Formula, Symmetry, Case, Method, Volume [A^3/atom]
Hf3TiPt6, Amm2, -, r2SCAN, 17.1
W2FeB2, P4/mbm, +1.5% uniaxial strain along [001], LDA, 10.1
Mn2Fe5Pd, P4mm, -, PBEsol, 11.5
C18H12Br4, P-1, +2.4% biaxial strain in the (001) plane, PET-OMAD-S+D3(BJ) (machine-learned potential), 12.3